compound, symmetry, case, method, remark, isotropic ²⁹Si hyperfine parameter A_iso [MHz], A_dip(²⁹Si) (A∥ = A_iso + 2A_dip) [MHz]
diamond cubic silicon, -, "In(Si)-O(i) complex, charge 0, spin 1/2, about Cs symmetry, nucleus: Si with 4 Si at 2.35 to 2.37 Å, 3.73 Å from the atom with the most spin, mean of 2 alike", DD-PBE0 on HSE06 geometries, the isotropic part lacks core polarization, -17.1, -4.38
4H-SiC, P63mc, "B on C's site next to interstitial O, 4H polytype, charge +2, spin 1/2, on the quasi-cubic site of C, about Cs symmetry, nucleus: Si with 3 C at 1.84 to 1.86 Å and 1 B at 1.96 Å, 1.96 Å from the atom with the most spin, mean of 2 alike", DD-PBE0 on HSE06 geometries, the isotropic part lacks core polarization, -13.9, -19.4